Formula & Symmetry & System & Functional & Remark & Result \\
\hline
hexagonal F1 I2 Y1 & P6$_{3}$/mmc & biaxially strained by +3% in the (11-20) plane & r2SCAN+D3(BJ) & - & E$_{strain}$ 7.173 meV atom⁻¹; average in-plane normal stress (+ tensile, − compressive) 1.224 GPa \\
monoclinic Cu3 Fe1 In2 S6 & C2 & - & DFT (r2SCAN) & not the ground state; doubtful: it includes the strain energy of another functional's geometry & ΔE$_{mix}$ vs. P-4m2 CuInS$_{2}$ and P-4m2 CuFeS$_{2}$ -81.69 meV atom⁻¹ \\
tetragonal Cd2 Hg1 S1 Te2 & I-4m2 & - & PET-OMAD-S+D3(BJ) (machine-learned potential) & - & lowest q = 0 optical phonon frequency ν$_{opt}$ (minus sign if imaginary) 15.92 1/cm \\
tetragonal Ba$_{2}$In$_{2}$O$_{5}$ (barium indate) & P4/mmm & - & DFT-PBEsol & doubtful & average high-frequency dielectric constant 5.316; static refractive index n(0) averaged over directions 2.306 \\